First-principles data

- InGaZnO4 (amorphous), In atom (bonded to 5 O; to 6 O without the defect; 2.45 Å from the defect) at an O vacancy (charge +2; the missing O was bonded to 2 In, 1 Ga and 1 Zn; nearest metals In at 2.3 Å, Zn at 2.4 Å, In at 2.5 Å, Ga at 2.8 Å and Zn at 3.3 Å): DFT (r2SCAN) (remark: such values missed their lab check, which had only other elements; a learned potential made the glass) ¹¹⁵In quadrupole coupling C_Q (eQV_zz/h) 236 MHz, quadrupole asymmetry parameter η 0.79